Computed values

monoclinic HfO2 (space group P21/c, monoclinic), pair made of lanthanum incorporated on the hafnium sublattice and copper at an interstitial site, charge +1, spin 1/2, about C1 symmetry, nucleus: Cu with 4 O at 1.91 to 1.92 Å and 2 Hf at 2.56 Å, part of the defect and with the most spin by PBEsol on HSE06 geometries -> net spin on the atom (in its Voronoi cell) 0.503 electrons
4H-SiC, pair made of boron incorporated on the silicon sublattice and vanadium incorporated on the silicon sublattice, 4H polytype, charge -1, spin 1/2, on the hexagonal site of Si and the quasi-cubic site of Si, about C1 symmetry, nucleus: Si with 4 C at 1.87 to 1.90 Å, 3.2 Å from the atom with the most spin by r2SCAN on HSE06 geometries -> net spin on the atom (in its Voronoi cell) 0.010 electrons